With the Boltzmann equation for a metal (r2SCAN, scaled by Ziman's formula, with PBEsol's spin-orbit correction), we obtain for WAl (P4/nmm) a ρph(77 K) from Ziman's formula (r2SCAN, with any SOC correction) of 2.21 μΩ cm.